protolytic ligand substitution of InCl₃(g) with HN(CH₃)₂(g) that produces In(N(CH₃)₂)Cl₂(g) and releases HCl(g) by ωB97X-D3(BJ) -> d(In-Cl) for the reacting bond of reactant 1 2.28 Å, In–Cl Mayer bond order in the first reactant (reacting bond) 1.06, Hirshfeld atomic charge on indium in reactant 1 0.67 e, reacting H-N bond distance in reactant 2 1.01 Å, Mayer bond order of the second reactant's reacting hydrogen–nitrogen bond 0.98